Simulation summary

Crystal  System  Functional  Transition-state interatomic distance of the Sn–Ge bond made in the reaction [angstrom]  Transition-state interatomic distance of the H–Ge bond made in the reaction [angstrom]  d(Sn–H) at the TS (bond cleaved) [angstrom]  Lower bound on the size of the imaginary frequency along the reaction coordinate at the TS [cm-1]
otherwise Cl-covered Ge(001) with a (2×1) reconstruction  reaction SnH4(g) → SnH3* + H* (dissociative adsorption) at the two atoms of one dimer (bare Ge and bare Ge), periodic surface cell, 2.56 nm²  r²SCAN+rVV10  3.14  1.62  2.11  92